crystal  system  method  remark  Arrhenius parameter E_a of molecular desorption at 250 °C [eV]  log10[k_des,mol (s⁻¹)] at 150 °C  log10[k_des,mol (s⁻¹)] at 250 °C  log10[k_des,mol (s⁻¹)] at 350 °C
OH-terminated amorphous SiO2 (4.1 OH nm⁻²)  bis(ethylcyclopentadienyl)ruthenium adsorbed on a full inhibitor layer of tris(dimethylamino)(methyl)silane (bound by SiMe(NMe2)3 + H* → SiC5H15N2* + C2H7N; 1.4 per nm²), less one molecule per cell,, 1.45 nm² surface unit cell  transition-state theory on ωB97M-V//r²SCAN+rVV10  not checked against measurements; one patch of a glass that a learned potential made; the slab has a lower form; with estimated vibrations  1.13  4.7  7.3  9.1